Simulation summary

We ran BEEF-vdW on rescaled rev-vdW-DF2 geometries on in-diffusion of C at Ru/Si-terminated CsCl-structured RuSi(110) (C areal density 1.4 nm⁻², from the energetically preferred site in the top 2.15 Å to that 2.15–4.3 Å below the surface) (remark: not checked against measurements; not the effective barrier, as the route passes a lower minimum that would trap the atom) and found that its energy of the saddle point relative to the starting site (without zero-point energy) is 1.98 eV. We ran rev-vdW-DF2 on F diffusion into the Si-terminated C49-TiSi$_{2}$(021) surface (axes a < c < b, the most weakly bound atom of an adsorbed layer of 9.8 F atoms/nm² (8 per cell), with the others left on the surface, from its most stable site up to 2.37 Å deep to that 2.37 to 4.73 Å deep) (remark: not checked against measurements; the real surface would probably be partly covered by its own adatoms; a host atom moved far off its site; metastable, as a structure with a displaced host atom lies lower; the saddle leads to a state with a displaced host atom; not the effective barrier, as the route passes a lower minimum that would trap the atom) and found that its energy of the saddle point relative to the starting site (without zero-point energy) is 0.37 eV. We ran rev-vdW-DF2 on O in-diffusion at Si-terminated tetragonal WSi$_{2}$(112) (most weakly bound O adatom at a coverage of 4.8 atoms/nm² (4 per cell), the rest remaining adsorbed, from its most stable surface site to its most stable subsurface site within 2.15 Å of the surface) (remark: not checked against measurements; a lower route may have been missed; the saddle leads to a state with another adatom moved; not the effective barrier, as the route passes a lower minimum that would trap the atom) and found that its energy of the saddle point relative to the starting site (without zero-point energy) is 2.59 eV. We ran BEEF-vdW on rescaled rev-vdW-DF2 geometries on outward diffusion of O at the stepped Rh(211) surface (1.4 O atoms/nm², from its most stable site 2.15 to 4.3 Å deep to that up to 2.15 Å deep) (remark: not checked against measurements; not the effective barrier, as the route passes a lower minimum that would trap the atom) and found that its energy of the saddle point relative to the starting site (without zero-point energy) is 1.12 eV. When inward migration of B at the N-terminated (10$\bar{1}$1) surface of ε-TaN (boron coverage 1.2 nm⁻², from the most favorable site on the surface to the most favorable one at most 2.15 Å beneath it) is calculated with RPBE on rescaled rev-vdW-DF2 geometries (remark: not checked against measurements; a lower route may have been missed; the saddle leads to a state with a displaced host atom; not the effective barrier, as the route passes a lower minimum that would trap the atom), the energy of the saddle point relative to the starting site (without zero-point energy) is 2.36 eV. When inward diffusion of N at the Co/Si-terminated CoSi(100) surface (the most weakly bound atom of an adsorbed layer of 10.3 N atoms/nm² (8 per cell), with the others left on the surface, from its most stable site on the surface to that up to 2.15 Å deep) is calculated with RPBE on rescaled rev-vdW-DF2 geometries (remark: not checked against measurements; metastable, as a structure with another adatom moved lies over 1 eV lower; a whole plane shifted sideways, so it may depend on the slab's size; the saddle leads to a state with a displaced host atom; not the effective barrier, as the route passes a lower minimum that would trap the atom), the energy of the saddle point relative to the starting site (without zero-point energy) is 0.05 eV. We ran RPBE on rescaled rev-vdW-DF2 geometries on outward diffusion of Si at the Al/Sc-terminated Al3Sc(111) surface (1.1 Si atoms/nm², from its most stable site up to 2.15 Å deep to that on the surface) (remark: not checked against measurements; metastable, as a structure with a displaced host atom lies lower; the saddle leads to a state with a displaced host atom; not the effective barrier, as the route passes a lower minimum that would trap the atom) and found that its energy of the saddle point relative to the starting site (without zero-point energy) is 0.03 eV. When H in-diffusion at the Si-terminated (10$\bar{1}$1) surface of hexagonal MoSi$_{2}$ (H areal density 1.4 nm⁻², from the energetically preferred site in the top 2.15 Å to that 2.15–4.3 Å below the surface) is calculated with BEEF-vdW on rescaled rev-vdW-DF2 geometries (remark: not checked against measurements; not the effective barrier, as the route passes a lower minimum that would trap the atom), the energy of the saddle point relative to the starting site (without zero-point energy) is 0.49 eV. When outward diffusive transport of silicon at the stepped (321)-oriented Mo surface (silicon at 1.8 atoms/nm², subsurface-to-surface, from the lowest-energy site 2.15–4.3 Å deep to the lowest-energy surface site) is calculated with BEEF-vdW on rescaled rev-vdW-DF2 geometries (remark: not checked against measurements; metastable, as a structure with a displaced host atom lies over 1 eV lower; a whole plane shifted sideways, so it may depend on the slab's size; a lower route may have been missed; the saddle leads to a state with a displaced host atom; not the effective barrier, as the route passes a lower minimum that would trap the atom), the energy of the saddle point relative to the starting site (without zero-point energy) is 0.06 eV. When H out-diffusion at Al-terminated RuAl(100) (9.8 H/nm² adlayer (7/cell), weakest-bound atom, 2.15–4.3 Å deep → subsurface ≤ 2.15 Å deep, most stable site of each range, rest on the surface) is calculated with rev-vdW-DF2 (remark: not checked against measurements; not the effective barrier, as the route passes a lower minimum that would trap the atom), the energy of the saddle point relative to the starting site (without zero-point energy) is 0.29 eV. When inward fluorine diffusion at NiAl(100) (Al-terminated) (F coverage 10.6 nm⁻² (7 per cell), least strongly bound atom, lowest-energy subsurface site at depth ≤ 2.15 Å → lowest-energy site at depth 2.15–4.3 Å, others stay on the surface) is calculated with rev-vdW-DF2 (remark: not checked against measurements; run without spin, though it may be magnetic; not the effective barrier, as the route passes a lower minimum that would trap the atom), the energy of the saddle point relative to the starting site (without zero-point energy) is 2.65 eV. We ran BEEF-vdW on rescaled rev-vdW-DF2 geometries on inward hopping of N at the Ir (111) facet (N areal density 1.7 nm⁻², from the energetically preferred site in the top 2.15 Å to that 2.15–4.3 Å below the surface) (remark: not checked against measurements; not the effective barrier, as the route passes a lower minimum that would trap the atom) and found that its energy of the saddle point relative to the starting site (without zero-point energy) is 3.30 eV. When the inward N diffusion step at the TiSi(210) surface terminated by Si and Ti (axes b < c < a, the most weakly bound atom of an adsorbed layer of 10.3 N atoms/nm² (10 per cell), with the others left on the surface, from its most stable site on the surface to that up to 2.15 Å deep) is calculated with r2SCAN+rVV10 on rescaled rev-vdW-DF2 geometries (remark: not checked against measurements; the layer reconstructs the surface, and other reconstructions may be lower; metastable, as a structure with one of the layer's atoms under the surface lies lower; not the effective barrier, as the route passes a lower minimum that would trap the atom), the energy of the saddle point relative to the starting site (without zero-point energy) is 1.97 eV. When inward oxygen diffusion at NbSi$_{2}$(10$\bar{1}$2) (Si-terminated) (O coverage 9.8 nm⁻² (10 per cell), least strongly bound atom, lowest-energy subsurface site at depth ≤ 2.15 Å → lowest-energy site at depth 2.15–4.3 Å, others stay on the surface) is calculated with r2SCAN+rVV10 on rescaled rev-vdW-DF2 geometries (remark: not checked against measurements; the layer reconstructs the surface, and other reconstructions may be lower; metastable, as a structure with another adatom moved lies lower; not the effective barrier, as the route passes a lower minimum that would trap the atom), the energy of the saddle point relative to the starting site (without zero-point energy) is 3.49 eV. We ran r2SCAN+rVV10 on rescaled rev-vdW-DF2 geometries on O out-diffusion at Si-terminated Mo$_{3}$Si(110) (4.4 O/nm² adlayer (3/cell), weakest-bound atom, 2.15–4.3 Å deep → subsurface ≤ 2.15 Å deep, most stable site of each range, rest on the surface) (remark: not checked against measurements; not the effective barrier, as the route passes a lower minimum that would trap the atom) and found that its energy of the saddle point relative to the starting site (without zero-point energy) is 0.48 eV. We ran BEEF-vdW on rescaled rev-vdW-DF2 geometries on the inward O diffusion step at the IrAl(110) surface terminated by Al and Ir (O coverage 5.9 nm⁻² (3 per cell), least strongly bound atom, lowest-energy subsurface site at depth ≤ 2.15 Å → lowest-energy site at depth 2.15–4.3 Å, others stay on the surface) (remark: not checked against measurements; metastable, as a structure with another adatom moved lies lower; the saddle leads to a state with another adatom moved; not the effective barrier, as the route passes a lower minimum that would trap the atom) and found that its energy of the saddle point relative to the starting site (without zero-point energy) is 1.72 eV. When the outward N diffusion step at the RhAl(110) surface terminated by Al and Rh (1.3 × 10¹⁴ N atoms/cm², migration from the most favorable site 2.15–4.3 Å deep to the most favorable one no deeper than 2.15 Å) is calculated with BEEF-vdW on rescaled rev-vdW-DF2 geometries (remark: not checked against measurements; not the effective barrier, as the route passes a lower minimum that would trap the atom), the energy of the saddle point relative to the starting site (without zero-point energy) is 0.31 eV. We ran rev-vdW-DF2 on the outward F diffusion step at the NiSi(111) surface terminated by Ni and Si (b < a < c setting, least strongly bound atom of a 10.4 nm⁻² F adlayer (8/cell), the rest staying adsorbed, lowest-energy site 2.15–4.3 Å deep → lowest-energy site ≤ 2.15 Å deep) (remark: not checked against measurements; a host atom moved far off its site; the saddle leads to a state with a displaced host atom; not the effective barrier, as the route passes a lower minimum that would trap the atom) and found that its energy of the saddle point relative to the starting site (without zero-point energy) is 0.84 eV. When inward diffusion of H at the Sc-terminated ScSi(010) surface (axes c < a < b, the most weakly bound atom of an adsorbed layer of 10.3 H atoms/nm² (6 per cell), with the others left on the surface, from its most stable site up to 2.15 Å deep to that 2.15 to 4.3 Å deep) is calculated with r2SCAN+rVV10 on rescaled rev-vdW-DF2 geometries (remark: not checked against measurements; not the effective barrier, as the route passes a lower minimum that would trap the atom), the energy of the saddle point relative to the starting site (without zero-point energy) is 0.16 eV. When outward diffusion of P at the Co/Si-terminated CoSi2(110) surface (1.2 P atoms/nm², from its most stable site 2.15 to 4.3 Å deep to that up to 2.15 Å deep) is calculated with r2SCAN+rVV10 on rescaled rev-vdW-DF2 geometries (remark: not checked against measurements; the saddle leads to a state with a displaced host atom; not the effective barrier, as the route passes a lower minimum that would trap the atom), the energy of the saddle point relative to the starting site (without zero-point energy) is 0.20 eV. We ran rev-vdW-DF2 on inward hopping of N at the Cu (100) facet (N coverage 5.1 nm⁻² (3 per cell), least strongly bound atom, lowest-energy subsurface site at depth ≤ 2.15 Å → lowest-energy site at depth 2.15–4.3 Å, others stay on the surface) (remark: not checked against measurements; not the effective barrier, as the route passes a lower minimum that would trap the atom) and found that its energy of the saddle point relative to the starting site (without zero-point energy) is 1.20 eV. We ran RPBE on rescaled rev-vdW-DF2 geometries on inward diffusion of O at the ferromagnetic Ni(111) surface (O coverage 4.2 nm⁻² (2 per cell), least strongly bound atom, lowest-energy subsurface site at depth ≤ 2.15 Å → lowest-energy site at depth 2.15–4.3 Å, others stay on the surface) (remark: not checked against measurements; not the effective barrier, as the route passes a lower minimum that would trap the atom) and found that its energy of the saddle point relative to the starting site (without zero-point energy) is 1.15 eV. We ran RPBE on rescaled rev-vdW-DF2 geometries on inward diffusion of O at the TiN(100) surface (O areal density 1.4 nm⁻², from the energetically preferred site in the top 2.15 Å to that 2.15–4.3 Å below the surface) (remark: not checked against measurements; a host atom moved far off its site; not the effective barrier, as the route passes a lower minimum that would trap the atom) and found that its energy of the saddle point relative to the starting site (without zero-point energy) is 3.29 eV.